Calculated properties

| crystal | symmetry | system | theory | remark | result |
|---|---|---|---|---|---|
| diamond cubic Si | Fd-3m | C on Si's site next to In on Si's site | HSE06 | - | μ_spin(q = 0) 1 μB; μ_spin(q = -1) 0 μB |
| alpha-quartz GeO2 | - | silicon-vacancy pair (Si_Ge–V_O) | HSE06 | Si_Ge–v_O(+2) may not be converged | μ_spin(q = +2) 0 μB |
| cubic C | Fd-3m, #227 | beryllium-magnesium pair (Be_C–Mg_C) | HSE06 | - | μ_spin(q = +1) 1 μB; μ_spin(q = 0) 2 μB; μ_spin(q = -1) 1 μB; μ_spin(q = -2) 0 μB |
| α-Al2O3 | R-3c, #167 | zinc-copper pair (Zn_Al–Cu_i) | HSE06 | Zn_Al–Cu_i(+2) can rearrange into a lower defect; Zn_Al–Cu_i can rearrange into a lower defect | μ_spin(q = +2) 2 μB |
| zincblende SiGe | F-43m, #216 | phosphorus-vacancy pair (P_Si–V_Ge), an ordered alloy | HSE06 | P_Si–v_Ge(-1) can rearrange into a lower defect | μ_spin(q = -1) 0 μB |
| wurtzite GaN | - | zinc-hydrogen pair (Zn_Ga–H_i) | HSE06 | - | μ_spin(q = 0) 0 μB |
| 2H-AlN | - | germanium-yttrium pair (Ge_Al–Y_Al) | HSE06 | the host may rearrange around Ge_Al–Y_Al(-1) | μ_spin(q = -1) 0 μB |
| CaF2 | Fm-3m | O on F's site | HSE06 | the host may rearrange around O_F(+2) | μ_spin(q = +2) 1 μB |
| bixbyite In2O3 | Ia-3, #206 | aluminum-magnesium pair (Al_In–Mg_In) | HSE06 | - | μ_spin(q = 0) 1 μB; μ_spin(q = -1) 0 μB |
| 4H-SiC | P6_3mc, #186 | chlorine-carbon pair (Cl_C–C_i) | HSE06 | Cl_C–C_i(-1) has rearranged away from the named sites | μ_spin(q = -1) 0 μB |
| β-Ga2O3 | C2/m | vacancy of O next to interstitial H | HSE06 | - | μ_spin(q = +3) 0 μB |
| baddeleyite-type HfO2 | - | niobium-vacancy pair (Nb_Hf–V_Hf) | HSE06 | Nb_Hf–v_Hf can rearrange into a lower defect | μ_spin(q = -3) 0 μB |